DFT results

compound & symmetry & case & theory & remark & result \\
\hline
ScZrSe & - & (101) film, about 10 Å thick (on the ordered crystal's own axes), with Ge for the outermost Sc & DFT-PBEsol & - & mean distance to the nearest neighbour 2.612 Å; height between the outermost atoms 10.21 Å; distance from a replaced site to the nearest atom of the rest of the film 2.560 Å \\
AgInTe2 & P-4m2 & neutral Te vacancy, 32-atom cell & DFT-r2SCAN & - & mean outward shift of the defect site's first shell of neighbours 0.047 Å; largest shift of a host atom 0.688 Å \\
PdCo2Ta4Se12 & C2/m & sheet, number of layers: 2 & rVV10 & - & cleavage energy 0.47 J/m² \\
MoFe4Pt & F-43m & Mn substituting for Mo, 1 in 4 & DFT-PBEsol & doubtful & density of states within about 0.4 eV of the Fermi level 0.957 states/eV per atom; spin polarisation near the Fermi level 5.00 %; net spin moment of the cell 28.91 μB; largest spin moment on one atom 3.138 μB \\
AgAl8(110) surface & I4/mmm & 12.1 Å slab & DFT-r2SCAN & doubtful & density of states within about 0.2 eV of the Fermi level 0.350 states/eV per atom \\
triclinic BiTaO4 & - & Na_Ta (site 1 of 2), on 1 of 4 sublattice sites & DFT-PBEsol & - & calculated gap between filled and empty levels 1.282 eV \\
LaCrCl3F3 & Fmm2 & - & DFT-PBEsol & - & formation energy -2.49 eV per atom \\
rock-salt ScN & Fm-3m & - & LDA (VWN) & - & density of states within about 0.4 eV of the Fermi level 0.042 states/eV per atom \\
CoPdSi4 & R-3m & - & DFT-PBEsol & - & formation energy -0.44 eV per atom \\
Ru2IrSi3(101) surface & P4/mmm & 11.2 Å slab & optB86b-vdW & - & work function 4.90 eV \\
YSc2N3(100) surface & P4/nmm & 6.5 Å slab & DFT-r2SCAN & - & electron affinity 2.02 eV \\
ScCoGa3 & Pm-3m & Li substituting for Ga (14-fold site), 1 in 18 & DFT-PBEsol & - & substitution energy -0.18 eV \\
BaPdInSn2 & - & (100) film, thickness ≈ 10 Å, indices referred to the ordered cell, Cd substituted for the outermost In & optPBE-vdW & - & work function 3.76 eV \\
PbSnPo2(11-20) surface & R-3m & 6.9 Å slab & DFT-PBEsol & - & surface energy 0.47 J/m² \\
Sr2BN2F & Pnma & P_N (6-fold site), on 1 of 16 sublattice sites & r²SCANh & - & calculated widest gap near the Fermi level 3.510 eV; calculated gap between filled and empty levels 3.510 eV \\
Cd3SeTe2 & Cm & Sb_Te (site 3 of 4), on 1 of 12 sublattice sites & DFT-r2SCAN & - & lattice constant a 15.10 Å; lattice constant b 4.469 Å; lattice constant c 12.95 Å; mean distance from the doped site to its 4 nearest neighbours 2.768 Å; change in volume per atom -0.164 % \\